First-principles data

At the GGA-PBEsol level, monoclinic Sr$_2$AgSn$_3$ (space group No. 8) shows a wavenumber of the lowest-lying optical phonon at the Brillouin zone centre (negative if imaginary) of 50.41 cm⁻¹, a λ$_{ep}$ of 1.244 and a mean free path l$_e$ of conduction electrons at room temperature of 2.171 nm.
At the PET-OMAD-S+D3(BJ) (machine-learned potential) level, tetragonal Ga$_5$PAs$_4$ (space group No. 119) shows a wavenumber of the lowest-lying optical phonon at the Brillouin zone centre (negative if imaginary) of 56.91 cm⁻¹.
According to PET-OMat-S (machine-learned potential), Heusler TiCo$_2$Ge ((110) biaxial strain, ε = -1%) has a wavenumber of the lowest-lying optical phonon at the Brillouin zone centre (negative if imaginary) of 183.8 cm⁻¹.
At the GGA-PBEsol level, cubic NbTiMo$_2$ (space group No. 216) shows a wavenumber of the lowest-lying optical phonon at the Brillouin zone centre (negative if imaginary) of 189.9 cm⁻¹, a λ$_{ep}$ of 0.575 and a mean free path l$_e$ of conduction electrons at room temperature of 5.114 nm.